Computed values

- gas-phase ion-pair formation e⁻ + GaCl(NMe2) → Ga(NMe2)⁺ + Cl⁻ + e⁻: r2SCAN-D4//ωB97X-D3(BJ) (remark: not checked against measurements) thermochemical threshold at 0 K 6.42 eV
- gas-phase ion-pair formation e⁻ + SiHEt3 → SiEt3⁺ + H⁻ + e⁻: r2SCAN-D4//ωB97X-D3(BJ) (remark: not checked against measurements) thermochemical threshold at 0 K 9.19 eV